* Ca3ZnO4 in Pm-3m: PET-OMAD-S (machine-learned potential) (remark: doubtful: the cell and its end members may not have kept one structure) alloy formation enthalpy from the Fm-3m parent compounds CaO and ZnO 61.62 meV atom⁻¹
* CaZnO2 in P4/mmm: r2SCAN (remark: doubtful: it includes the strain energy of another functional's geometry) alloy formation enthalpy from the Fm-3m parent compounds CaO and ZnO 115.1 meV atom⁻¹